Simulation summary

Within GGA-PBEsol, Al-doped polar orthorhombic Hf0.5Zr0.5O2 (Pca2₁) with Al on 6.25% of cation sites and charge-compensating vacancies on 1.56% of O sites (film orientation (001), biaxial strain 0%, alloy model: one Hf15Zr15Al2O63 SQS, domain state: single, tensor axes: 1 = long axis, 3 = P direction from the fluorite reference) (remark: not checked against measurements) is found to have a piezoelectric tensor component e33 of -1.38 C/m², a piezoelectric tensor component e31 of -1.70 C/m², a piezoelectric tensor component e32 of -1.66 C/m², a piezoelectric tensor component e15 of -0.34 C/m² and a piezoelectric tensor component e24 of 0.98 C/m².